With r²SCAN, we obtain for W3AlScO12 [P2_13] a B_0 of 47 GPa.

Calculations on TeSe2 [C2] with r2SCAN+rVV10 yield a B_0 of 22 GPa.

With r²SCAN, we obtain for Mg6SeS5 [C2/m] a B_0 of 77 GPa.

With r²SCAN, we obtain for Ta4Mn4La5Sr3O24 [P1] a B_0 of 151 GPa.

With r²SCAN, we obtain for DyBO3 [R-3c] a B_0 of 154 GPa.

Calculations on Sn5Se9 [R-3m] with r2SCAN+rVV10 yield a B_0 of 32 GPa.

Calculations on Ni2Pt3Au2 [I4/mmm] with r²SCAN yield a B_0 of 205 GPa.

With r2SCAN+rVV10, we obtain for K2AgHF2I2 [C222_1] a B_0 of 25 GPa.